Computed values

Within DFT (r2SCAN), the (010) surface of Sr2BiScO6 (space group P21/c) is found to have a surface formation energy of 1.3 J/m². The (11-20) surface of Cu11Zn4GeSe16 (space group R3m) was studied in DFT (r2SCAN), where its surface formation energy equals 0.4 J/m². The (310) surface of ScZr4N4 (space group I4/m) was studied in DFT (r2SCAN), where its surface formation energy equals 1.6 J/m². The (101) surface of AgMgF5 (space group Imma) was studied in DFT (r2SCAN) (remark: may be polar), where its surface formation energy equals 0.4 J/m².